First-principles data

The etch step (*Si)GeHF2 + HF(g) → *SiH + GeHF3(g) (HF breaking the last Ge-Si back bond) on Si(111), with one H on each top Si atom (1.15 nm² cell) was studied in r2SCAN+rVV10, where its length of the new silicon–hydrogen bond in the reaction product equals 1.50 Å.